First-principles data

## tetragonal RbSrCl2Br (100) surface [P4/mbm, #127], t_film = 3.8 Å
HSE06 results
theoretical smallest direct gap: 5.126 eV

## CaPb2Te3, (010) film, about 10 Å thick, with Sr for the outermost Ca
WC results
electron affinity: 3.3 eV

## TaWS3Se [Pm], sheet, 3 layers
r2SCAN results
remark: doubtful
work function: 5.7 eV

## Ni<sub>2</sub>AuSn<sub>2</sub>Sb<sub>2</sub> [R-3m, #166], (10-11) facet, 11.0 Å thick film
SG4 results
work function: 4.2 eV

## As<sub>2</sub>O<sub>3</sub> [P2<sub>1</sub>, #4]
r2SCAN+D3(BJ) results
theoretical smallest direct gap: 3.973 eV
experimental value: As2O3 (monoclinic, P21/c): band gap = 4.0 eV

## Rb<sub>2</sub>ThSnS<sub>4</sub> [P2/m, #10], V<sub>Rb</sub> (q = 0) (site 1 of 2), 32-atom supercell, referenced to the pure elements
r2SCAN+D3(BJ) results
defect formation energy: 2.8 eV

## BaCaY<sub>4</sub>O<sub>8</sub> [F-43m, #216]
PBEsol results
longitudinal speed of sound in a polycrystal: 5.921 km/s
transverse speed of sound in a polycrystal: 2.869 km/s
elastic Debye temperature: 377.8 K

## Ir<sub>2</sub>ZnAl [P4/mmm, #123], Cu<sub>Ir</sub>, substitution level 1/16
PET-OMat-S (machine-learned potential) results
substitution energy: 0.5 eV

## PbSnSe2 [R-3m], (11-20) surface, 8.5 Å film
HSE06 results
theoretical smallest direct gap: 1.388 eV

## K<sub>3</sub>AlO<sub>3</sub> [C2/m, #12]
HLE17 results
theoretical widest gap near the Fermi level: 4.401 eV
theoretical gap between filled and empty levels: 4.401 eV

## NbW<sub>3</sub>CN<sub>3</sub> [Cm, #8], Bi<sub>W</sub> (next to 1 C and 5 N), substitution level 1/9
r2SCAN results
density of states within about 0.4 eV of the Fermi level: 0.313 states/eV per atom

## Mg<sub>4</sub>Pd<sub>5</sub>Au [P4/mmm, #123], (110) facet, 4.5 Å thick film
PBEsol results
remark: doubtful
density of states within about 0.2 eV of the Fermi level: 0.297 states/eV per atom

## CaMgAuIn [Cmc2<sub>1</sub>, #36], (010) facet, 10.4 Å thick film
TM results
remark: doubtful: it includes the strain energy of another functional's geometry
surface energy: 0.9 J/m2

## BaSi2 [P4332], (001) surface, 15.0 Å film
PBEsol results
surface energy: 0.9 J/m2

## BaPdAg<sub>2</sub>Ga<sub>4</sub> [R-3m, #166], Ni<sub>Pd</sub>, substitution level 1/4
PBEsol results
density of states within about 0.4 eV of the Fermi level: 0.410 states/eV per atom

## CaFe2BiO6 [R3], Ru substituting for Fe (site 2 of 2), 1 in 8
r2SCAN results
remark: doubtful: the smearing may have much effect on the result
net spin moment of the cell: 35.93 μB

## SnGe<sub>7</sub>C<sub>2</sub> [I-4m2, #119], (100) facet, 5.6 Å thick film
HSE06 results
remark: doubtful: the cells may differ in a second way, such as a distortion that only some of them made, so their differences needn't come from the stated change
work function: 4.9 eV

## Pd<sub>3</sub>In<sub>7</sub> [Im-3m, #229], Ga<sub>Pd</sub>, substitution level 1/12
MACE-MPA-0 (machine-learned potential) results
substitution energy: 1.4 eV

## Ca<sub>2</sub>CoC<sub>2</sub>N<sub>2</sub> [C2/c, #15], Ni<sub>Co</sub>, substitution level 1/4
LDA results
density of states within about 0.4 eV of the Fermi level: 0.278 states/eV per atom

## SrPt2ZnIn [I-4m2]
WC results
density of states within about 0.4 eV of the Fermi level: 0.427 states/eV per atom

## Sr<sub>3</sub>BiS<sub>4</sub> [I4/mmm, #139], V<sub>S</sub> (q = 0) (next to 1 Bi and 5 Sr), 32 atoms per supercell
PBEsol results
density of states within about 0.4 eV of the Fermi level: 0.277 states/eV per atom

## SrC2 [C2/m]
BEEF-vdW results
mean electron mass: 0.56 m_e

## Heusler ZrAu2In [Fm-3m], Cu substituting for Au, 1 in 16
r2SCAN results
density of states within about 0.4 eV of the Fermi level: 0.332 states/eV per atom

## NaAgAlBS<sub>4</sub> [C2, #5]
DSH results
median energy of the optical transitions: 8.109 eV